GaB4P5 (R3m), neutral B vacancy (site 3 of 4), 40-atom cell, from the pure elements
functional: r2SCAN+SOC
remark: doubtful: it includes the strain energy of another functional's geometry
defect formation energy: 3.5 eV